Formula & Symmetry & Method & Incompressibility [GPa] \\
\hline
monoclinic BiSn$_2$Cd$_2$As$_3$ & C2, #5 & PET-OMat-S+D3(BJ) (machine-learned potential) & 41 \\
cubic RuWTa$_2$ & F-43m, #216 & PET-OMAD-S (machine-learned potential) & 247 \\
monoclinic V$_2$CP$_2$ & C2/m, #12 & HSE06+D3(BJ) & 241 \\
cubic PtNiV$_6$ & Pm-3, #200 & PET-OMat-S (machine-learned potential) & 199 \\
tetragonal ordered Ta$_{0.5}$Nb$_{0.5}$Ru$_3$ & P4/mmm, #123 & GGA-PBEsol & 300 \\
orthorhombic CuRh$_2$Y$_2$ & Immm, #71 & PET-OMat-S (machine-learned potential) & 104 \\
cubic Ta$_2$NaCsO$_6$ & Fm-3m, #225 & MACE-MPA-0+D3(BJ) (machine-learned potential) & 182 \\
tetragonal NiFePt$_2$Ca$_4$N$_2$ & I4/mmm, #139 & GGA-PBEsol & 92 \\
orthorhombic Pb$_3$SnCo$_2$ & Fmm2, #42 & PET-OMat-S (machine-learned potential) & 63 \\
tetragonal GaZnHf$_2$ & P4/mmm, #123 & PET-MAD-S 1.6 (machine-learned potential) & 109 \\
rhombohedral Sn$_2$Mg$_3$Se$_5$ & R-3m, #166 & MACE-MPA-0 (machine-learned potential) & 55 \\
monoclinic Bi$_2$Ag$_2$Ba$_2$SeS$_5$ & Pm, #6 & MACE-MPA-0+D3(BJ) (machine-learned potential) & 46 \\
orthorhombic CGe$_3$Si & Imm2, #44 & GGA-PBEsol & 99 \\
monoclinic NbAsP & C2/m, #12 & r²SCAN & 145 \\
hexagonal Ag$_3$Ni$_2$Ti$_3$ & P-62m, #189 & EAM (force field) & 112 \\
Li2CdCl2Br2 & Cmmm & PET-MAD-S 1.6 (machine-learned potential) & 25 \\